Simulation summary

compound  space group  case  theory  remark  result
reaction Al(hfac)Cl* → AlCl* + hfac* on Al-terminated θ-CuAl2(001)  -  hfac: hexafluoroacetylacetonate  rev-vdW-DF2  DFT didn't follow the whole path  Al-O bond length in the transition state (breaking bond) 2.78 Å; ν_imag of the transition state (magnitude, slab frozen) 14 cm-1; Bader charge on the adsorbate in the transition state (net) -2.52 e; ZPE correction to E_a,fwd -0.03 eV
zinc monoselenide  F-43m  (111) CTB, rotational twin, 3% compressive strain normal to the plane, including the work against the corresponding constant stress  r2SCAN  not checked against measurements  fault energy per unit area 14.3 mJ/m²
amorphous In-Ga oxide (In:Ga = 2:1)  -  Ga atom (bonded to 5 O; 2.38 Å from the defect) at interstitial H (charge +1; as a hydroxyl; nearest metals Ga at 2.4 Å, In at 2.7 Å, Ga at 2.8 Å, Ga at 3.0 Å and In at 3.2 Å)  LAK on r²SCAN geometries  such values missed their lab check; a learned potential made the glass  quadrupole interaction constant C_Q of the ⁷¹Ga nucleus -22.3 MHz
metallic silver  Fm-3m  Cl atom adsorption on the (111) surface, non-reconstructed (332) vicinal, 13.2 Å terraces separated by close-packed type-B steps with triangular microfacets, Cl at the step in 1-fold coordination with edge Ag, Cl–Cl spacing 8.6 Å along the step  PBEsol  not checked against measurements; on a coarse k-mesh; may be a saddle  E − E(most stable step site) 0.46 eV
interstitial O in loosely packed, low-density amorphous InGaZnO4 (5.24 g/cm³)  -  at a site where it rests at charge 0 as a peroxide ion, with O bonded to Ga at 1.87 Å, Zn at 2.11 Å, and O bonded to Ga at 1.91 Å, In at 2.54 Å  HSE06  a learned potential made the glass; not checked against measurements, and a related check on crystals missed; one site in one model  (0/2−) defect level above the top of the valence band 1.18 eV
TiAlN2  I4_1/amd  hydrogen trapped by the nitrogen vacancy  RPBE on rescaled r²SCAN geometries  not checked against measurements  log₁₀ c_v for 50% H trapping at 100 °C (c_v in vacancies per host atom) -33.3; log₁₀ c_v for 50% H trapping at 400 °C (c_v in vacancies per host atom) -18.4; log₁₀ c_v for 50% H trapping at 800 °C (c_v in vacancies per host atom) -11.5
the gas-phase reaction ZrCp2Cl2 + H2O → ZrCpCl2(OH) + CpH  -  -  CCSD(T)//PBE0-D3(BJ)  not checked against measurements  molar enthalpy of reaction, Δ_rH_m, at 298 K 34.1 kJ/mol
Si0.5Ge0.5(100), with OH on each dimer's Si and H on its Ge, on alternate sides of the row  -  band of the bend of OH bonded to Si (mixed with the motion of the slab's own bonds; Si-O stretch of OH bonded to Si; 3 modes per cell), 1.2 nm² cell  rev-vdW-DF2  one random arrangement of the alloy  intensity-weighted mean harmonic frequency 858 cm-1